Within r2SCAN+rVV10, a surface W atom (bonded to 10 W, and to F and C of the adsorbate; 0.1 Å above the adsorbate-free surface's top heavy atom) beside reacted CF2 (split into CF (on W) and F (on W)) on clean (110) surface of tungsten (surface concentration Γ = 0.88 nm⁻²) (remark: other products may be lower) is found to have a lower end of the W–W bond-length range of 2.68 angstrom, a largest bond length d(W–W) of 3.23 angstrom, a W–F bond length to the adsorbate of 2.34 angstrom and a W–C bond length to the adsorbate of 2.45 angstrom.